Simulation summary

Crystal  Case  Functional  Remark  Result
amorphous HfO2 with 6.7 OH per nm²  reaction [C5H7O2]* + HfCpCl3 → Cl* + [C5H7O2]Hf(C5H5)Cl2* (HfCpCl3 = trichloro(cyclopentadienyl)hafnium) at a full inhibitor layer of acetylacetone (enol) (bound by Hacac + OH* → C5H7O2* + H2O; 3.3 per nm²), 1.19 nm² cell, gas at 10 Pa  transition-state theory on optB88-vdW//r2SCAN+rVV10  not checked against measurements; from a constrained structure, not a true saddle; one patch of a glass that a learned potential made; the true top may be higher; with estimated vibrations  Arrhenius activation energy at 250 °C, relative to the adsorbed state 1.35 eV; log10(k/s⁻¹) from the adsorbed state at 250 °C -1.1; lg(rf / s⁻¹) per site, reverse reaction excluded, T = 250 °C -8.3
OH-terminated amorphous SiO2 (4.1 OH nm⁻²)  reaction [C6H5O]* + Ru(tmm)(CO)3 → [C6H5O]Ru(tmm)(CO)2* + CO (Ru(tmm)(CO)3 = tricarbonyl(trimethylenemethane)ruthenium) at a full inhibitor layer of phenol (bound by phenol + OH* → C6H5O* + H2O; 4.1 per nm²), less one molecule per cell,, supercell area 1.45 nm², p_gas = 10 Pa  transition-state theory on rev-vdW-DF2//r2SCAN+rVV10  not checked against measurements; from a constrained structure, not a true saddle; one patch of a glass that a learned potential made; the slab has a lower form; with estimated vibrations  Arrhenius activation energy at 250 °C, relative to the adsorbed state 2.53 eV; log10(k/s⁻¹) from the adsorbed state at 250 °C -12.5; base-10 logarithm of the reverse rate coefficient in s⁻¹ at 250 °C 11.2; log10 of the reaction probability per surface collision at 250 °C -25.9
pristine Cu(110)  reaction Hf(NMe2)4 → C8H23HfN4* + H* (by C-H scission; Hf(NMe2)4 = tetrakis(dimethylamido)hafnium) at a full inhibitor layer of aniline (bound by aniline → C6H6N* + ½ H2; 3.7 per nm²), supercell area 1.08 nm², p_gas = 10 Pa  transition-state theory on optB88-vdW//r2SCAN+rVV10  not checked against measurements; with estimated vibrations  Arrhenius activation energy at 250 °C, relative to the adsorbed state 1.26 eV; log10(k/s⁻¹) from the adsorbed state at 250 °C -2.3; base-10 logarithm of the reverse rate coefficient in s⁻¹ at 250 °C 8.4; log10 of the reaction probability per surface collision at 250 °C -12.6
clean TiN(100)  reaction [CH3O3S]* + Ru(tmm)(CO)3 → [CH3O3S]Ru(tmm)(CO)2* + CO (Ru(tmm)(CO)3 = tricarbonyl(trimethylenemethane)ruthenium) at a full inhibitor layer of methanesulfonic acid (bound by MeSO3H → CH3SO3* + ½ H2; 5.6 per nm²), supercell area 1.78 nm², p_gas = 10 Pa  transition-state theory on r2SCAN+rVV10  not checked against measurements; its electronic state is in doubt; with estimated vibrations  Arrhenius activation energy at 250 °C, relative to the adsorbed state 1.80 eV; log₁₀ of the Arrhenius prefactor for the surface reaction starting from the adsorbed state, in s⁻¹, at 250 °C 11.3; log10(k/s⁻¹) from the adsorbed state at 250 °C -6.1